Computed values

Crystal	Symmetry	System	Functional	Volume per atom [Å3/atom]
stannite Cu$_2$CdGeSe$_4$	I-42m	-1.2% uniaxial strain along [110]	MACE-MPA-0 (machine-learned potential)	24
YPt$_7$	Fm-3m	-	r²SCAN	16
V$_2$Zr$_3$S$_3$Se$_7$	P3m1	-	r2SCAN+D3(BJ)	22
LaSmRh$_4$Si$_4$	Cmmm	+0.5% biaxial strain in the (010) plane	PBEsol	17